Calculated properties

We ran PBEsol on HSE06 bands + spin-orbit coupling on In2S2Se (Imm2, #44) and found that its isotropic average of the electron mobility at T = 300 K is 209.9 cm² V⁻¹ s⁻¹.